Calculated properties

Calculations on Li4 O5 U1 (I4/m, No. 87) (biaxial ε_∥ = +0.75%, (001) plane) with HSE yield a lowest zone-centre optic mode frequency (negative when imaginary) of 138.6 cm-1. Calculations on KTlCa2Br6 (R3) with SCAN (remark: doubtful: it includes the strain energy of another functional's geometry) yield a ΔH_f of -2.08 eV atom⁻¹. Calculations on F6 Ga1 Ru1 (R-3, No. 148) with SevenNet-l3i5 (machine-learned potential) (remark: without LO-TO splitting) yield an ω_max(Γ) of 542 cm-1. With r²SCAN+D3(BJ), we obtain for C2N2Se (Pbca) a hole effective mass (harmonic mean over directions) of 1.938 m₀. Calculations on Cl1 N3 O3 Ru1 (P6_3mc, No. 186) with SevenNet-0 (machine-learned potential) (remark: doubtful: it includes the strain energy of another functional's geometry) yield a ΔH_f of -0.21 eV atom⁻¹. With r²SCAN, we obtain for Nb10 Sn7 (P-31m, No. 162) a theoretical density of 8.759 g/cm^3, a mean nearest-neighbour distance of 2.794 Å, a cell parameter a of 8.267 Å, a lattice constant c of 5.638 Å and a mean first-shell distance at the Sn site of 3.017 Å. Calculations on Ag1 Pt4 U1 (F-43m, No. 216) with HSE yield a calculated E_gap of 0.00 eV. With rVV10, we obtain for C10H10O4Te2 (P-1, No. 2) (pressurized to 0.5 GPa) a volume per atom of 10.9 Å³/atom. Calculations on Ag2 Al1 Zn5 (Pbam, No. 55) (biaxial ε_∥ = +1%, (010) plane) with r²SCAN-L yield a calculated E_gap of 0.00 eV. With r²SCAN+SOC, we obtain for Mg1 Po1 (F-43m, No. 216) a hole effective mass (harmonic mean over directions) of 0.176 m₀. With r²SCAN, we obtain for Ti2PdNi3Al2 (P3m1) a volume per atom of 13.8 Å³/atom. With HSE, we obtain for Fe2 O9 Sr3 Ti1 (P4/mmm, No. 123) (+1.6% axial strain along [110] at fixed cross-section) a largest single-site spin moment (m_max) of 3.710 Bohr magnetons. Calculations on Hf2AlC MAX phase (P6_3/mmc, No. 194) with optB86b-vdW yield a N(E) within ~0.2 eV of E_F of 0.290 states/eV per atom. With PBEsol+D3(BJ), we obtain for H1 K1 (Fm-3m, No. 225) a Hill-averaged Poisson ratio of 0.205, an isotropic aggregate V_P of 4.533 km/s, a transverse elastic wave velocity in the polycrystal of 2.762 km/s and an elastic Debye temperature θ_D of 332.5 K. Calculations on Al4 Co1 La2 Ru3 (P-4m2, No. 115) with PET-OMat-S (machine-learned potential) (remark: without LO-TO splitting) yield an ω_max(Γ) of 372 cm-1. Calculations on La2 O12 Pb2 W2 Zn1 (R-3, No. 148) with HSE yield a calculated minimum vertical band gap of 3.959 eV.